Simulation summary

With HSE06 + Boltzmann transport with a constant mean free path, we obtain for Ti6O (space group P-31m) (r2SCAN-optimized geometry) (remark: the same calculation in r2SCAN missed its lab check; the mean Hall coefficient's sign depends on the scattering that is assumed; so anisotropic that a polycrystal's value can lie far from the mean) an ordinary Hall coefficient R0 at 295 K in a weak field parallel to a (negative for electron-like carriers) of -1.28 ×10⁻¹⁰ m³/C, an ordinary weak-field Hall coefficient at 295 K with the field along the c axis (negative for electron-like carriers) of 2.48 ×10⁻¹⁰ m³/C and an ordinary Hall coefficient R0 in the weak-field limit at 295 K, averaged over directions (negative for electron-like carriers) of -0.025 ×10⁻¹⁰ m³/C.
With r²SCAN + Boltzmann transport with electron-phonon scattering, we obtain for Pt2In3 (space group P-3m1) (remark: this method missed its lab check on Hall coefficients for a constant mean free path) an ordinary Hall coefficient R0 at 295 K in a weak field parallel to a (negative for electron-like carriers) of 5.40 ×10⁻¹⁰ m³/C, an ordinary weak-field Hall coefficient at 295 K with the field along the c axis (negative for electron-like carriers) of 5.75 ×10⁻¹⁰ m³/C, an ordinary Hall coefficient R0 in the weak-field limit at 295 K, averaged over directions (negative for electron-like carriers) of 5.52 ×10⁻¹⁰ m³/C and a phonon-limited Hall mobility at 295 K from direction-averaged transport coefficients of 61 cm²/Vs.
With PBEsol + Boltzmann transport with a constant mean free path, we obtain for YCd3 (space group Cmcm) (r2SCAN-optimized geometry with lattice parameters c < a < b) (remark: the same calculation in r2SCAN missed its lab check; the mean Hall coefficient's sign depends on the scattering that is assumed) an ordinary Hall coefficient R0 at 295 K in a weak field parallel to a (negative for electron-like carriers) of -0.862 ×10⁻¹⁰ m³/C, an ordinary Hall coefficient for B ∥ b and ωcτ ≪ 1 at 295 K (RH < 0 for electrons) of -0.179 ×10⁻¹⁰ m³/C, an ordinary weak-field Hall coefficient at 295 K with the field along the c axis (negative for electron-like carriers) of 3.55 ×10⁻¹⁰ m³/C and an ordinary Hall coefficient R0 in the weak-field limit at 295 K, averaged over directions (negative for electron-like carriers) of 0.837 ×10⁻¹⁰ m³/C.
Calculations on CaCoSi (space group P4/nmm) (r2SCAN-optimized geometry) with LAK + Boltzmann transport with a constant mean free path (remark: the same calculation in r2SCAN missed its lab check; without dispersion, so weakly bound layers or chains may lie too far apart) yield an ordinary Hall coefficient R0 at 295 K in a weak field parallel to a (negative for electron-like carriers) of 3.77 ×10⁻¹⁰ m³/C, an ordinary weak-field Hall coefficient at 295 K with the field along the c axis (negative for electron-like carriers) of 2.64 ×10⁻¹⁰ m³/C and an ordinary Hall coefficient R0 in the weak-field limit at 295 K, averaged over directions (negative for electron-like carriers) of 3.40 ×10⁻¹⁰ m³/C.